Calculated properties

## AlPd (P213)
PBEsol results
density of electronic states g(E) within roughly 0.4 eV on either side of the Fermi level: 0.272 states/eV per atom

## GaMg2 (P31c), Ge_Ga center (9-fold site), on 1 of 18 sublattice sites
HSE06 results
remark: doubtful: the cells may differ in a second way, such as a distortion that only some of them made, so their differences needn't come from the stated change
density of electronic states g(E) within roughly 0.4 eV on either side of the Fermi level: 0.259 states/eV per atom

## Nb2HfTi2C5 (R3m)
r²SCAN+SOC results
density of electronic states g(E) within roughly 0.4 eV on either side of the Fermi level: 0.255 states/eV per atom

## VYGe (P4/nmm), Er_Y center, on 1 of 8 sublattice sites
PBEsol results
density of electronic states g(E) within roughly 0.4 eV on either side of the Fermi level: 1.037 states/eV per atom
spin polarization near the Fermi level: -15.38 %
total spin magnetic moment of the cell: 6.46 Bohr magnetons
maximum atom-resolved spin moment: 2.675 Bohr magnetons

## V13Cr3 (Amm2), neutral H interstitial, 32-atom cell
TM results
density of electronic states g(E) within roughly 0.4 eV on either side of the Fermi level: 1.314 states/eV per atom

## SrPtAl6 (P4/mmm)
PBEsol+SOC results
remark: doubtful
density of electronic states g(E) within roughly 0.4 eV on either side of the Fermi level: 0.284 states/eV per atom

## SnGe3 (P3m1), neutral Sn-on-Ge antisite (site 5 of 6), 32-atom cell
LDA results
density of electronic states g(E) within roughly 0.4 eV on either side of the Fermi level: 0.148 states/eV per atom

## TiZrCSe (P63mc)
TM results
density of electronic states g(E) within roughly 0.4 eV on either side of the Fermi level: 0.288 states/eV per atom